Formula	System	Theory	Remark	σ of the initial-state Ta 4f core-level shifts over atoms [eV]
TaN(001)/a-SiO$_2$/TaN(001) stack with 4.0 extra O atoms per nm²	mean line of the regular Ta atoms inside the electrode in a stack	PBEsol on r²SCAN geometries	one small model of the interface	0.19
TaN(001)/a-Al$_2$O$_3$/TaN(001) stack with 4.8 extra O atoms per nm²	mean line of the regular Ta atoms inside the electrode in a stack	PBEsol on r²SCAN geometries	one small model of the interface; the stack has a lower, rebuilt form	0.23